First-principles data

1. BaNb2O6 (space group C2/m), (110) surface, 10.8 Å film: DFT-LDA (remark: doubtful: it includes the strain energy of another functional's geometry) E<sub>surf</sub> 0.73 J/m2
2. triclinic Ga<sub>5</sub>In<sub>3</sub>P<sub>2</sub>As<sub>6</sub> (space group P1), Si<sub>In</sub> center (site 3 of 3), site fraction 1/6: r2SCAN+D3(BJ)-ATM (remark: doubtful) substitution energy E<sub>sub</sub> 1.17 eV
3. orthorhombic ZnRhSr (space group Pnma): r2SCAN+D3(BJ)-ATM E<sub>form</sub> -0.36 eV per atom
4. cubic RuMoWV (space group F-43m), v<sub>W</sub><sup>×</sup> center, 32-atom supercell: r2SCAN meta-GGA avg. 1NN radial relaxation around the defect (+ outward, − inward) -0.013 Å, maximum host-atom displacement Δr<sub>max</sub> 0.066 Å
5. monoclinic Al<sub>2</sub>Sc<sub>2</sub>Y<sub>3</sub>N<sub>7</sub> (space group C2/m), O<sub>N</sub> center (next to 3 Al and 3 Y), site fraction 1/21: DFT (PBEsol) (remark: doubtful) total spin moment per cell 0.317 μ_B, largest local spin magnetic moment μ<sub>spin</sub> 0.013 μ_B
6. trigonal Ga<sub>2</sub>TaTi<sub>3</sub>C<sub>2</sub> (space group P3m1), (11-20) facet, 4.6-Å-thick slab: DFT (PBEsol) density of electronic states g(E) within roughly 0.2 eV on either side of the Fermi level 0.750 states/eV per atom
7. monoclinic BiSnSe<sub>3</sub> (space group P2<sub>1</sub>/m): DFT (PBEsol) θ<sub>D</sub> from elastic constants 148.9 K
8. orthorhombic Ni<sub>3</sub>P (trinickel phosphide) (space group Cmcm), (001) facet, 6.6-Å-thick slab: HISS (remark: doubtful: it includes the strain energy of another functional's geometry) E<sub>surf</sub> 2.03 J/m2
9. trigonal Ag<sub>4</sub>Sc<sub>3</sub>Ge<sub>2</sub> (space group P31m), V<sub>Ge</sub><sup>×</sup> center, pure-element reservoirs, 27-atom supercell: HSE06 hybrid DFT (remark: doubtful: it includes the strain energy of another functional's geometry) ΔE<sub>f</sub> 2.35 eV
10. Pt3Ni7 (space group C2/m), (110) surface, 14.0 Å film: r2SCAN meta-GGA density of electronic states g(E) within roughly 0.2 eV on either side of the Fermi level 0.986 states/eV per atom, spin polarization near the Fermi level -68.84 %, largest local spin magnetic moment μ<sub>spin</sub> 0.992 μ_B
11. TaMoS4 (space group Pmma): rVV10 (remark: without LO-TO splitting) ω<sub>max</sub>(Γ) 395 cm-1
12. ZnMo<sub>2</sub>, thin (10-10)-oriented layer, ~12 Å thick ({211} of the parent cubic lattice), outermost Mo replaced by Nb: DFT (PBEsol) mean NN distance 2.572 Å, thickness t measured between outermost atomic centres 9.955 Å, shortest interatomic distance between a substituted site and the remainder of the film 2.525 Å